First-principles data

We ran rev-vdW-DF2 on cyclo[C(CH(CH2)(CH3))CHCC(CH3)(O)CHCH] adsorbed on Ru(10-15) (remark: this method missed its lab check) and found that its formation energy referenced to gas-phase CH4, H2O and H2 is 7.06 eV.

When Mo(CH3)F5 on Mo(111) is calculated with rev-vdW-DF2 (remark: this method missed its lab check), the formation energy taking Mo(s), CH4(g), HF(g) and H2(g) as the reference states is -4.56 eV.